DFT results

At the r2SCAN meta-GGA level, trigonal Mn8Ru3Ta (space group P3m1, no. 156) shows a resistivity times mean free path along worst axis of 74.6 ×10⁻¹⁶ Ω m².
According to r2SCAN meta-GGA, rhombohedral Al8YZr3 (space group R3m, no. 160) has a magnetisation of 0.023 T and a spin polarisation at Fermi level of 25 %.
According to r2SCAN+U, orthorhombic GaLaMnO5 (space group Pbam, no. 55) has a bulk over shear modulus of 2.28, a longitudinal sound speed of 6.88 km/s, a transverse sound speed of 3.62 km/s, a mean sound speed of 4.05 km/s, a Debye temperature of 528 K and a minimum lattice thermal conductivity of 1.5 W/(m K).
According to r2SCAN meta-GGA, tetragonal B4C3Fe4Y3 (space group I4/mmm, no. 139) has a largest spin moment within a sphere of 2.35 μB and a best other order less best altermagnet of -339 meV per magnetic atom.
According to r2SCAN meta-GGA, trigonal AlFeH6K (space group P312, no. 149) has a formation energy of -0.2 eV/atom.
According to HSE06 hybrid DFT, VF4 (space group I4/mmm) has a sizes of the largest moments within atomic spheres (V) of 0.76 μB.
According to r2SCAN+rVV10, tetragonal CuSb2Sr (space group P4/nmm, no. 129) has a nearest neighbours (Cu–Sb) of 2.61 Å, a nearest neighbours (Sb–Sb) of 3.11 Å and a nearest neighbours (Sr–Sb) of 3.35 Å.
At the r2SCAN meta-GGA level, Rb2C3O3N3H (space group Cmcm) shows a formation energy of -1.0 eV/atom.
At the r2SCAN meta-GGA level, monoclinic Na2S6UZr2 (space group C2/m, no. 12) shows a calculated band gap with spin-orbit coupling of 0.00 eV.
At the r2SCAN meta-GGA level, orthorhombic La2N3Ru (space group Immm, no. 71) shows a quadrupole coupling size (Ru) of 176 MHz and a highest NQR line (Ru) of 50.1 MHz.
At the r2SCAN meta-GGA level, alpha-strontium aluminate shows a hole mass (at 5° from the normal to the ab plane) of 4.7 m_e, a hole mass (along b) of 6.5 m_e and a hole mass (at 5° from a) of 15 m_e.
At the r2SCAN meta-GGA level, tetragonal K4O10P2U (space group P42/nmc, no. 137) shows a mean Bader charge (K) of 0.88 e, a mean Bader charge (U) of 3.09 e, a mean Bader charge (P) of 3.84 e and a mean Bader charge (O) of -1.43 e.
At the r2SCAN meta-GGA level, tetragonal Ag3GaIn4La2 (space group P-4m2, no. 115) shows a states at the Fermi level of 0.41 per eV per atom.
According to r2SCAN+rVV10, Na4CaSi2Te6 (space group C2) has an electron mass (along b) of 0.39 m_e, an electron mass (at 10° from a) of 0.46 m_e and an electron mass (at 10° from the normal to the ab plane) of 0.99 m_e.
At the r2SCAN meta-GGA level, orthorhombic Au2YZn (space group Pnma, no. 62) shows an interband ε2 (3 eV) of 9.4 and an interband ε2 (5 eV) of 7.5.
According to r2SCAN meta-GGA, monoclinic O4RbScSi (space group P21/m, no. 11) has an electrons per atom (filled shells, O 2p) of 5.1 and a band centre from the valence band top (filled shells, O 2p) of -2.13 eV.
At the r2SCAN meta-GGA level, orthorhombic Cu2Sr3Zn9 (space group Immm, no. 71) shows a nearest neighbours (Cu–Zn) of 2.47 Å, a nearest neighbours (Zn–Zn) of 2.59 Å and a nearest neighbours (Sr–Zn) of 3.23 Å.
According to r2SCAN meta-GGA, tetragonal N4O2Sr3Ta2 (space group I4/mmm, no. 139) has a plasma frequency of 0.91 eV, a rms Fermi velocity of 2.01 ×10⁵ m/s, a resistivity times mean free path of 133 ×10⁻¹⁶ Ω m², a lowest plasma frequency of 0.06 eV, a highest plasma frequency of 1.11 eV and a resistivity times mean free path along best axis of 88.8 ×10⁻¹⁶ Ω m².
According to r2SCAN+rVV10, monoclinic Cl8Ga3K (space group C2/m, no. 12) has a formation energy of -1.5 eV/atom.
According to r2SCAN+rVV10 shifted to the HSE06 gap, monoclinic C16H12N6O2 (space group P21/c, no. 14) has a refractive index at long wavelengths of 1.80, an electronic permittivity of 3.24, a refractive index at 589 nm of 1.85, a birefringence at long wavelengths of 0.143, a birefringence at 589 nm of 0.159 and a Abbe number of 23.
At the r2SCAN meta-GGA level, monoclinic Ca2Pt2Zn3 (space group C2/m, no. 12) shows an interband ε2 (0.5 eV) of 57, an interband ε2 (0.75 eV) of 53, an interband ε2 (1 eV) of 44, an interband ε2 (1.25 eV) of 29, an interband ε2 (1.5 eV) of 18 and an interband ε2 (2 eV) of 9.0.
According to r2SCAN meta-GGA, tetragonal GeHfS (space group I4/mmm, no. 139) has a mean Bader basin volume (Hf) of 13.0 Å³, a mean Bader basin volume (Ge) of 18.4 Å³ and a mean Bader basin volume (S) of 20.8 Å³.
At the r2SCAN+rVV10 shifted to the HSE06 gap level, triclinic C16H20NiO10 (space group P-1, no. 2) shows an onset of direct absorption at 1 per μm of 3.82 eV, a calculated onset above band gap of 0.23 eV, an onset of direct absorption at 10 per μm of 3.87 eV, a direct absorption at 589 nm of 0.00 per μm and an efficiency of an ideal solar cell 0.5 μm thick by direct absorption of 0.2 %.
At the r2SCAN+U shifted to the HSE06 gap level, trigonal BiNiO6Pu (space group P-31c, no. 163) shows a refractive index at 589 nm (across c) of 3.25 and a refractive index at 589 nm (along c) of 3.45.